Simulation summary

With r2SCAN meta-GGA, we obtain for TaW₃ [#123] an a-axis plasma energy of 6.6 eV and a ħω_p,c of 6.8 eV.

With r2SCAN meta-GGA, we obtain for HoCuGe [#186] a Drude plasma frequency of 2.1 eV, a Fermi-surface rms of the electron group velocity of 0.48 ×10⁶ m/s, a logarithmic average phonon frequency ω_log of 13 meV, an Allen–Dynes root-mean-square phonon frequency ω2 of 16 meV, an EPC constant λ × second moment of the phonon energy ⟨ω²⟩ of 31 meV² and a phonon energy at which the cumulative electron-phonon coupling λ(ω) reaches half its total of 15 meV.

Calculations on Y₂Zn₁₇ [#166] with r2SCAN meta-GGA yield a Drude plasma frequency of 4.5 eV, a Fermi-surface rms of the electron group velocity of 0.76 ×10⁶ m/s, a N(EF) for both spins of 0.20 per eV per atom, an electron-phonon coupling parameter λep of 0.29, a transport e-ph coupling strength (λtr) of 0.29 and a phonon energy ħω where cumulative λtr(ω) reaches λtr/2 of 14 meV.

With r2SCAN meta-GGA, we obtain for Ca3Cu4Zn4 [I-43m] a Drude plasma frequency of 3.5 eV, a Fermi-surface rms of the electron group velocity of 0.53 ×10⁶ m/s, a logarithmic average phonon frequency ω_log of 12 meV, an Allen–Dynes root-mean-square phonon frequency ω2 of 15 meV, an EPC constant λ × second moment of the phonon energy ⟨ω²⟩ of 56 meV² and a phonon energy at which the cumulative electron-phonon coupling λ(ω) reaches half its total of 13 meV.

With r2SCAN meta-GGA, we obtain for ZrTi₃N₄ [#65] a Drude plasma frequency of 7.2 eV, a Fermi-surface rms of the electron group velocity of 0.71 ×10⁶ m/s, a logarithmic average phonon frequency ω_log of 30 meV, an Allen–Dynes root-mean-square phonon frequency ω2 of 38 meV, an EPC constant λ × second moment of the phonon energy ⟨ω²⟩ of 1200 meV² and a phonon energy at which the cumulative electron-phonon coupling λ(ω) reaches half its total of 27 meV.

With r2SCAN meta-GGA, we obtain for YTiNi [#129] a Drude plasma frequency of 3.3 eV, a Fermi-surface rms of the electron group velocity of 0.28 ×10⁶ m/s, a N(EF) for both spins of 1.03 per eV per atom, an electron-phonon coupling parameter λep of 0.49, a transport e-ph coupling strength (λtr) of 0.50 and a phonon energy ħω where cumulative λtr(ω) reaches λtr/2 of 16 meV.

With PBEsol with spin–orbit coupling, we obtain for Ni₂SbTe₂ [#194] an a-axis plasma energy of 4.2 eV and a ħω_p,c of 3.0 eV.

Calculations on C15 CaPt2 [Fd-3m] with r2SCAN meta-GGA yield a Drude plasma frequency of 4.9 eV, a Fermi-surface rms of the electron group velocity of 0.49 ×10⁶ m/s, a N(EF) for both spins of 0.72 per eV per atom, an electron-phonon coupling parameter λep of 0.50, a transport e-ph coupling strength (λtr) of 0.52 and a phonon energy ħω where cumulative λtr(ω) reaches λtr/2 of 9.7 meV.

With r2SCAN meta-GGA, we obtain for CsRu₂As₂ [#139] an a-axis plasma energy of 3.6 eV and a ħω_p,c of 1.4 eV.

Calculations on MgZn2-type YbCd₂ with r2SCAN meta-GGA yield a Drude plasma frequency of 3.8 eV, a Fermi-surface rms of the electron group velocity of 0.46 ×10⁶ m/s, a logarithmic average phonon frequency ω_log of 8.8 meV, an Allen–Dynes root-mean-square phonon frequency ω2 of 9.9 meV, an EPC constant λ × second moment of the phonon energy ⟨ω²⟩ of 20 meV² and a phonon energy at which the cumulative electron-phonon coupling λ(ω) reaches half its total of 8.6 meV.

With r2SCAN meta-GGA, we obtain for YCuGe [#194] a Drude plasma frequency of 2.6 eV, a Fermi-surface rms of the electron group velocity of 0.37 ×10⁶ m/s, a logarithmic average phonon frequency ω_log of 12 meV, an Allen–Dynes root-mean-square phonon frequency ω2 of 15 meV, an EPC constant λ × second moment of the phonon energy ⟨ω²⟩ of 74 meV² and a phonon energy at which the cumulative electron-phonon coupling λ(ω) reaches half its total of 12 meV.

With PBEsol with spin–orbit coupling, we obtain for HfRh₄Zn₂In [#123] a Drude plasma frequency of 3.5 eV, a Fermi-surface rms of the electron group velocity of 0.62 ×10⁶ m/s, a N(EF) for both spins of 0.18 per eV per atom, an electron-phonon coupling parameter λep of 0.09, a transport e-ph coupling strength (λtr) of 0.09 and a phonon energy ħω where cumulative λtr(ω) reaches λtr/2 of 16 meV.

Calculations on HfSn₂ [#180] with r2SCAN meta-GGA yield an a-axis plasma energy of 4.8 eV and a ħω_p,c of 4.4 eV.

With r2SCAN meta-GGA, we obtain for rock-salt ScP [Fm-3m] a Drude plasma frequency of 2.7 eV, a Fermi-surface rms of the electron group velocity of 0.72 ×10⁶ m/s, a logarithmic average phonon frequency ω_log of 32 meV, an Allen–Dynes root-mean-square phonon frequency ω2 of 35 meV, an EPC constant λ × second moment of the phonon energy ⟨ω²⟩ of 130 meV² and a phonon energy at which the cumulative electron-phonon coupling λ(ω) reaches half its total of 37 meV.

With PBEsol with spin–orbit coupling, we obtain for epsilon-HfH₂ an a-axis plasma energy of 3.5 eV and a ħω_p,c of 3.6 eV.

Calculations on MnP-type RhGe with r2SCAN meta-GGA yield a Drude plasma frequency of 4.2 eV, a Fermi-surface rms of the electron group velocity of 0.47 ×10⁶ m/s, a N(EF) for both spins of 0.45 per eV per atom, an electron-phonon coupling parameter λep of 0.63, a transport e-ph coupling strength (λtr) of 0.66 and a phonon energy ħω where cumulative λtr(ω) reaches λtr/2 of 9.9 meV.

With r2SCAN meta-GGA, we obtain for ScRhIrSi₂ [#119] an a-axis plasma energy of 3.9 eV and a ħω_p,c of 5.5 eV.

With r2SCAN meta-GGA, we obtain for La3Rh2In3 [C2/m] a Drude plasma frequency of 2.9 eV, a Fermi-surface rms of the electron group velocity of 0.41 ×10⁶ m/s, a N(EF) for both spins of 0.49 per eV per atom, an electron-phonon coupling parameter λep of 0.46, a transport e-ph coupling strength (λtr) of 0.47 and a phonon energy ħω where cumulative λtr(ω) reaches λtr/2 of 9.2 meV.

Calculations on Sc3SiSe2 [C2/c] with r2SCAN meta-GGA yield a Drude plasma frequency of 3.8 eV, a Fermi-surface rms of the electron group velocity of 0.59 ×10⁶ m/s, a N(EF) for both spins of 0.32 per eV per atom, an electron-phonon coupling parameter λep of 0.21, a transport e-ph coupling strength (λtr) of 0.26 and a phonon energy ħω where cumulative λtr(ω) reaches λtr/2 of 24 meV.

Calculations on Mg₃Zr₁₂Zn [#123] with r2SCAN meta-GGA yield a Drude plasma frequency of 2.3 eV, a Fermi-surface rms of the electron group velocity of 0.24 ×10⁶ m/s, a logarithmic average phonon frequency ω_log of 14 meV, an Allen–Dynes root-mean-square phonon frequency ω2 of 16 meV, an EPC constant λ × second moment of the phonon energy ⟨ω²⟩ of 140 meV² and a phonon energy at which the cumulative electron-phonon coupling λ(ω) reaches half its total of 14 meV.

Calculations on Rh₂B [#62] with r2SCAN meta-GGA yield a Drude plasma frequency of 3.3 eV, a Fermi-surface rms of the electron group velocity of 0.26 ×10⁶ m/s, a N(EF) for both spins of 0.70 per eV per atom, an electron-phonon coupling parameter λep of 0.56, a transport e-ph coupling strength (λtr) of 0.57 and a phonon energy ħω where cumulative λtr(ω) reaches λtr/2 of 16 meV.

Calculations on V₄AuGaC₂ [#187] with PBEsol with spin–orbit coupling yield an a-axis plasma energy of 3.8 eV and a ħω_p,c of 2.1 eV.

With r2SCAN meta-GGA, we obtain for V₃CP [#63] a Drude plasma frequency of 3.7 eV, a Fermi-surface rms of the electron group velocity of 0.27 ×10⁶ m/s, a N(EF) for both spins of 0.77 per eV per atom, an electron-phonon coupling parameter λep of 0.67, a transport e-ph coupling strength (λtr) of 0.76 and a phonon energy ħω where cumulative λtr(ω) reaches λtr/2 of 27 meV.

Calculations on CrAs [P63/mmc] with DFT (PBEsol) yield a ħω_p for each spin channel of 1.8 eV, a Fermi-level DOS for each spin direction of 0.19 per eV per atom, an EPC constant λ (each spin) of 0.29 and a transport e-ph coupling strength for each spin direction of 0.35.